Computed values

crystal; case; theory; remark; result
2H-WSe2 (P63/mmc) with Ta on 4.17% of the W sites (6.7×10²⁰ cm⁻³); bulk layered crystal, periodic array of neutral dopants, at the undoped r2SCAN+rVV10 lattice, no spin-orbit coupling; LAK on r2SCAN+rVV10 geometries; the same calculation in HSE06 missed its lab check; computed carrier-induced bandgap shift at matched hole density (undoped host, uniform neutralising background) 0.001 eV
silicon (space group Fd-3m) substitutionally doped with arsenic to 3.9×10²⁰ atoms/cm³ (0.781 atomic percent); regularly spaced neutral dopants, constrained to the pristine r2SCAN cell, no SO coupling; r2SCAN; the same calculation in HSE06 missed its lab check; "computed ΔE_g (undoped host, same electron density, jellium background) -0.004 eV; optical mass of the pristine host at the same free-electron density with compensating jellium 0.337 m0; bare plasma frequency ω_p of the dopant-free host with equally many electrons in jellium 1.26 eV"
InAs (F-43m) with Si replacing 3.7% of the As atoms (6.6×10²⁰ cm⁻³); neutral dopant repeated periodically, cell clamped at the dopant-free r2SCAN+rVV10 lattice, SO coupling ignored; HSE06 on r2SCAN geometries; this method missed its lab check; "computed carrier-induced bandgap shift at matched hole density (undoped host, uniform neutralising background) -0.012 eV; optical bandgap increase of the undoped host with as many holes in a homogeneous neutralizing background 0.408 eV; hole optical effective mass (undoped host, same hole concentration, jellium background) 0.455 m0; unscreened plasmon energy of the undoped host at matched hole density in a homogeneous neutralizing background 1.41 eV"
bulk SnO₂ (P42/mnm) in which Br substitutes for 3.12 mol% of the O (dopant density 1.7×10²¹ cm⁻³); periodic array of neutral dopants, at the undoped r2SCAN lattice, site symmetry m, no spin-orbit coupling; TASK on r2SCAN geometries; "the same calculation in HSE06 missed its lab check; another form is close in energy, and other methods may prefer it"; "computed ΔE_g (undoped host, same electron density, jellium background) -0.030 eV; shift of the absorption edge to higher energy in the dopant-free host with the same number of extra electrons in jellium 1.717 eV; optical mass of the pristine host at the same free-electron density with compensating jellium 0.456 m0; bare plasma frequency ω_p of the dopant-free host with equally many electrons in jellium 2.28 eV"
silicon (space group Fd-3m) substitutionally doped with gallium to 2.3×10²⁰ atoms/cm³ (0.463 atomic percent); regularly spaced neutral dopants, constrained to the pristine r2SCAN cell, no SO coupling; TASK on r2SCAN geometries; the same calculation in HSE06 missed its lab check; "computed carrier-induced bandgap shift at matched hole density (undoped host, uniform neutralising background) 0.005 eV; hole optical effective mass (undoped host, same hole concentration, jellium background) 0.305 m0; unscreened plasmon energy of the undoped host at matched hole density in a homogeneous neutralizing background 1.02 eV"
rhombohedral InGaZnO₄ (R3m) with Ta substituting for 25% of the Zn (3.1×10²¹ dopants per cm³); crystalline, separate Ga and Zn layers, periodic dopants (q = 0, site sym. m), undoped r2SCAN cell, w/o SOC; r2SCAN; "the same calculation in HSE06 missed its lab check; another form is close in energy, and other methods may prefer it"; "computed ΔE_g (undoped host, same electron density, jellium background) -0.028 eV; shift of the absorption edge to higher energy in the dopant-free host with the same number of extra electrons in jellium 2.698 eV; optical mass of the pristine host at the same free-electron density with compensating jellium 0.786 m0; bare plasma frequency ω_p of the dopant-free host with equally many electrons in jellium 3.28 eV"
cubic SiC (3C, F-43m) doped with 7.6×10²⁰ cm⁻³ Sb (1.56% of the C sites); regularly spaced neutral dopants, constrained to the pristine r2SCAN cell, no SO coupling; TASK on r2SCAN geometries; the same calculation in HSE06 missed its lab check; "computed ΔE_g (undoped host, same electron density, jellium background) -0.023 eV; optical mass of the pristine host at the same free-electron density with compensating jellium 0.321 m0; bare plasma frequency ω_p of the dopant-free host with equally many electrons in jellium 1.80 eV"
hexagonal ZnO (P63mc) with Ge substituting for 2.78% of the Zn atoms (1.2×10²¹ cm⁻³); regularly spaced neutral dopants, constrained to the pristine r2SCAN cell, no SO coupling; r2SCAN; the same calculation in HSE06 missed its lab check; "computed ΔE_g (undoped host, same electron density, jellium background) -0.050 eV; shift of the absorption edge to higher energy in the dopant-free host with the same number of extra electrons in jellium 1.854 eV; optical mass of the pristine host at the same free-electron density with compensating jellium 0.565 m0; bare plasma frequency ω_p of the dopant-free host with equally many electrons in jellium 2.40 eV"
InGaZnO4 (R3m) with Ta on 25% of the In sites (3.1×10²¹ cm⁻³); crystal with Ga and Zn in separate layers, periodic array of neutral dopants, at the undoped r2SCAN lattice, no spin-orbit coupling; LAK on r2SCAN geometries; the same calculation in HSE06 missed its lab check; "computed ΔE_g (undoped host, same electron density, jellium background) 0.034 eV; shift of the absorption edge to higher energy in the dopant-free host with the same number of extra electrons in jellium 2.003 eV; optical mass of the pristine host at the same free-electron density with compensating jellium 0.644 m0; bare plasma frequency ω_p of the dopant-free host with equally many electrons in jellium 2.56 eV"
cubic SiC (3C, F-43m) doped with 4.5×10²⁰ cm⁻³ Ga (0.926% of the Si sites); regularly spaced neutral dopants, constrained to the pristine r2SCAN cell, no SO coupling; TASK on r2SCAN geometries; the same calculation in HSE06 missed its lab check; "computed carrier-induced bandgap shift at matched hole density (undoped host, uniform neutralising background) 0.012 eV; hole optical effective mass (undoped host, same hole concentration, jellium background) 0.650 m0; unscreened plasmon energy of the undoped host at matched hole density in a homogeneous neutralizing background 0.975 eV"
4H-SiC (P63mc) with N on 0.781% of the C sites (3.8×10²⁰ cm⁻³); periodic array of neutral dopants, site beside 4 Si (hexagonal), at the undoped r2SCAN lattice, site symmetry 3m, no spin-orbit coupling; r2SCAN; "the same calculation in HSE06 missed its lab check; another form is close in energy, and other methods may prefer it"; "computed ΔE_g (undoped host, same electron density, jellium background) -0.003 eV; optical mass of the pristine host at the same free-electron density with compensating jellium 0.407 m0; bare plasma frequency ω_p of the dopant-free host with equally many electrons in jellium 1.13 eV"
SiGe (F-43m) with B replacing 3.12% of the Si atoms (7.3×10²⁰ cm⁻³); ordered alloy, periodic dopants in charge state q = 0, undoped lattice parameters from r2SCAN, w/o SOC; HSE06 on r2SCAN geometries; this method missed its lab check; "computed carrier-induced bandgap shift at matched hole density (undoped host, uniform neutralising background) -0.006 eV; hole optical effective mass (undoped host, same hole concentration, jellium background) 0.321 m0; unscreened plasmon energy of the undoped host at matched hole density in a homogeneous neutralizing background 1.77 eV"
Sb-substituted Si₃Ge (P-4m2, 0.694% of Si atoms replaced, dopant density 2.5×10²⁰ cm⁻³); ordered alloy, periodic array of neutral dopants, site beside 2 Si and 2 Ge, at the undoped r2SCAN lattice, site symmetry mm2, no spin-orbit coupling; LAK on r2SCAN geometries; "the same calculation in HSE06 missed its lab check; another form is close in energy, and other methods may prefer it"; computed ΔE_g (undoped host, same electron density, jellium background) 0.002 eV
InGaZnO4 (R3m) with Sn on 4% of the In sites (4.9×10²⁰ cm⁻³); crystal with Ga and Zn in separate layers, periodic array of neutral dopants, at the undoped r2SCAN lattice, no spin-orbit coupling; LAK on r2SCAN geometries; the same calculation in HSE06 missed its lab check; "computed ΔE_g (undoped host, same electron density, jellium background) 0.006 eV; shift of the absorption edge to higher energy in the dopant-free host with the same number of extra electrons in jellium 0.773 eV; optical mass of the pristine host at the same free-electron density with compensating jellium 0.359 m0; bare plasma frequency ω_p of the dopant-free host with equally many electrons in jellium 1.37 eV"
β-Ga2O3 (C2/m) with Sn on 2.5% of the Ga sites (9.5×10²⁰ cm⁻³); periodic array of neutral dopants, site beside 6 O, at the undoped r2SCAN lattice, no spin-orbit coupling; TASK on r2SCAN geometries; the same calculation in HSE06 missed its lab check; "computed ΔE_g (undoped host, same electron density, jellium background) -0.034 eV; shift of the absorption edge to higher energy in the dopant-free host with the same number of extra electrons in jellium 0.953 eV; optical mass of the pristine host at the same free-electron density with compensating jellium 0.437 m0; bare plasma frequency ω_p of the dopant-free host with equally many electrons in jellium 1.73 eV"
crystalline GaAs (F-43m) containing 6.25 Sn_Ga impurities per hundred Ga sites (1.4×10²¹ cm⁻³); regularly spaced neutral dopants, constrained to the pristine r2SCAN cell, no SO coupling; LAK on r2SCAN geometries; the same calculation in HSE06 missed its lab check; computed ΔE_g (undoped host, same electron density, jellium background) -0.011 eV
InP (F-43m) with Mg replacing 1.56% of the In atoms (3.1×10²⁰ cm⁻³); neutral dopant repeated periodically, cell clamped at the dopant-free r2SCAN+rVV10 lattice, SO coupling ignored; LAK on r2SCAN geometries; the same calculation in HSE06 missed its lab check; "computed carrier-induced bandgap shift at matched hole density (undoped host, uniform neutralising background) 0.005 eV; optical bandgap increase of the undoped host with as many holes in a homogeneous neutralizing background 0.213 eV; hole optical effective mass (undoped host, same hole concentration, jellium background) 0.539 m0; unscreened plasmon energy of the undoped host at matched hole density in a homogeneous neutralizing background 0.886 eV"
GaN (space group P6_3mc) doped with 6.1×10²⁰ cm⁻³ of Sn replacing 1.39% of the Ga atoms; regularly spaced neutral dopants, constrained to the pristine r2SCAN cell, no SO coupling; TASK on r2SCAN geometries; the same calculation in HSE06 missed its lab check; "computed ΔE_g (undoped host, same electron density, jellium background) -0.024 eV; shift of the absorption edge to higher energy in the dopant-free host with the same number of extra electrons in jellium 1.050 eV; optical mass of the pristine host at the same free-electron density with compensating jellium 0.362 m0; bare plasma frequency ω_p of the dopant-free host with equally many electrons in jellium 1.53 eV"
InAs (F-43m) with Mg on 3.12% of the In sites (5.6×10²⁰ cm⁻³); periodic array of neutral dopants, at the undoped r2SCAN+rVV10 lattice, no spin-orbit coupling; HSE06 on r2SCAN geometries; this method missed its lab check; "computed carrier-induced bandgap shift at matched hole density (undoped host, uniform neutralising background) -0.008 eV; optical bandgap increase of the undoped host with as many holes in a homogeneous neutralizing background 0.382 eV; hole optical effective mass (undoped host, same hole concentration, jellium background) 0.449 m0; unscreened plasmon energy of the undoped host at matched hole density in a homogeneous neutralizing background 1.31 eV"
InAs (F-43m) with Te replacing 1.56% of the As atoms (2.8×10²⁰ cm⁻³); neutral dopant repeated periodically, cell clamped at the dopant-free r2SCAN+rVV10 lattice, SO coupling ignored; r2SCAN; the same calculation in HSE06 missed its lab check; computed ΔE_g (undoped host, same electron density, jellium background) -0.004 eV
germanium (space group Fd-3m) substitutionally doped with indium to 8.1×10²⁰ atoms/cm³ (1.85 atomic percent); neutral dopants in a periodic supercell, undoped r2SCAN lattice parameters, without SOC, CBM taken at L; LAK on r2SCAN geometries; the same calculation in HSE06 missed its lab check; "computed carrier-induced bandgap shift at matched hole density (undoped host, uniform neutralising background) 0.004 eV; optical bandgap increase of the undoped host with as many holes in a homogeneous neutralizing background 0.663 eV; hole optical effective mass (undoped host, same hole concentration, jellium background) 0.304 m0; unscreened plasmon energy of the undoped host at matched hole density in a homogeneous neutralizing background 1.92 eV"
ZnO (space group P6_3mc) doped with 5.9×10²⁰ cm⁻³ of Ga replacing 1.39% of the Zn atoms; regularly spaced neutral dopants, constrained to the pristine r2SCAN cell, no SO coupling; r2SCAN; the same calculation in HSE06 missed its lab check; "computed ΔE_g (undoped host, same electron density, jellium background) -0.012 eV; shift of the absorption edge to higher energy in the dopant-free host with the same number of extra electrons in jellium 0.947 eV; optical mass of the pristine host at the same free-electron density with compensating jellium 0.395 m0; bare plasma frequency ω_p of the dopant-free host with equally many electrons in jellium 1.43 eV"
V-doped 2H-WSe₂ (P63/mmc) with 3.12% of W sites substituted (5.0×10²⁰ cm⁻³); layered bulk, neutral dopants in a periodic supercell, undoped r2SCAN+rVV10 lattice parameters, without SOC; r2SCAN on r2SCAN+rVV10 geometries; the same calculation in HSE06 missed its lab check; computed carrier-induced bandgap shift at matched hole density (undoped host, uniform neutralising background) 0.007 eV
InP (F-43m) with Cd replacing 3.7% of the In atoms (7.3×10²⁰ cm⁻³); neutral dopant repeated periodically, cell clamped at the dopant-free r2SCAN+rVV10 lattice, SO coupling ignored; LAK on r2SCAN geometries; the same calculation in HSE06 missed its lab check; "computed carrier-induced bandgap shift at matched hole density (undoped host, uniform neutralising background) 0.011 eV; optical bandgap increase of the undoped host with as many holes in a homogeneous neutralizing background 0.358 eV; hole optical effective mass (undoped host, same hole concentration, jellium background) 0.558 m0; unscreened plasmon energy of the undoped host at matched hole density in a homogeneous neutralizing background 1.34 eV"